When the band of the bend of CH bonded to two C and Hf (the 4th highest in wavenumber of 5 such; 2 modes per cell) at the reacting site before the step O-H* + O-Hf(C5H5)(NMe2)2* → (O)2Hf(C5H5)(NMe2)* + HNMe2 (earlier: HfCp(NMe2)3 binds at O-H and loses NMe2 as HNMe2) on amorphous SiO2 surface model (OH coverage = 4.1 nm⁻²) (cell covering 1.5 square nanometres) is calculated with r2SCAN+rVV10 (remark: such values missed their lab check in r2SCAN+rVV10; one small patch, and a learned potential made the glass), the harmonic vibrational frequency (intensity-weighted average) is 919 cm^-1 and the vibrational wavenumber in the harmonic approximation with hydrogen exchanged for deuterium is 742 cm^-1.

We ran PBEsol at r2SCAN's lattice on C on Si's site next to interstitial Cl in diamond cubic Si (Fd-3m) (charge +1, C1 symmetry, local vibrational mode: the highest of 3, mainly a stretch of Si-C) and found that its harmonic mode frequency ω (64-site supercell, Brillouin zone sampled at one point) is 643 cm^-1.

We ran DFT-PBEsol on the band of the twist of CH2 bonded to C and N (mixed with the wag of CH2 bonded to C and N; the higher in wavenumber of 2 such; one mode per cell) at the reacting site after the step O-H* + Hf(NEtMe)4 → O-Hf(NEtMe)3* + HNEtMe on Ge(100)-(2×1) with coadsorbed OH and H (one pair per dimer, all OH along one edge of the dimer row) (cell covering 1.3 square nanometres) (remark: the product may have lower forms) and found that its harmonic frequency ω is 1278 cm^-1.

When a gain peak (mostly the antisymmetric N-H stretch of NH2 bonded to Hf and Si) in the infrared difference spectrum (after less before, reacting groups only, field normal to the surface, 20 cm-1 line width) of the step N-H* + Hf(NMe2)4 → N-Hf(NMe2)3* + HNMe2 on β-Si3N4(0001) with 6.0 NH2 and 6.0 NH per nm² (1.5 nm² cell) is calculated with r2SCAN+rVV10 (remark: such values missed their lab check in r2SCAN+rVV10; the product may have lower forms), the harmonic frequency ω is 3524 cm^-1.